DFT results

Ni solute at a Σ7 (111) twist boundary in fcc Cu, 1 solute atom per 1.16 nm² by RPBE (remark: the same calculation in r2SCAN missed its lab check) → lowest segregation energy, referenced to a substitutional site in bulk Cu (negative values favour segregation) 0.01 eV
W at the Cu(111)/3C-SiC(111) coincidence interface with Si-terminated SiC, 1 solute per 0.72 nm², 13:9 surface unit cell match, twist angle 13.9°, SiC strain -1.4% and -1.4% by r2SCAN (remark: not checked against measurements; an idealized interface, with no sites tried inside the SiC) → lowest segregation energy, referenced to a substitutional site in bulk Cu (negative values favour segregation) -1.16 eV
platinum at the coincidence-lattice interface of copper (111) with the nitrogen-terminated (0001) face of WC-type TaN, substituting on the most compressed Cu site, one solute atom per 0.66 nm², matched at 4:3 surface cells, rotated by 30°, TaN strained by -0.6% and -0.6% by r2SCAN (remark: not checked against measurements; an idealized interface, with no sites tried inside the TaN) → energy of the segregated solute minus that of the solute on a substitutional site in bulk Cu 0.69 eV